* YbGaAlSe2S2 (111) surface in P4: r2SCAN (remark: perhaps lowered by a distortion) surface energy 0.6 J m⁻²
* La3Ni7Ge in Pn-3m: r2SCAN theoretical band gap 0.0 eV